Computed values

* amorphous Al2O3 with 7.2 OH/nm², Mo(CO)6 adsorbed on a full inhibitor layer of ethanol (bound by EtOH + OH* → C2H5O* + H2O; 5.4 per nm²), less one molecule per cell,, 1.11 nm² slab cell, gas phase at 10 Pa: transition-state theory on r²SCAN+rVV10 (remark: not checked against measurements; one patch of a glass that a learned potential made; the slab has a lower form; with estimated vibrations) base-10 logarithm of the equilibrium fractional coverage of the intact adsorbate at 250 °C, without reactions -6.9
* amorphous SiO2 with 4.1 OH/nm², WCl5 adsorbed, 1.45 nm² slab cell, gas phase at 10 Pa: transition-state theory on r²SCAN+rVV10 (remark: not checked against measurements; one patch of a glass that a learned potential made; the slab has a lower form) base-10 logarithm of the equilibrium fractional coverage of the intact adsorbate at 250 °C, without reactions -3.5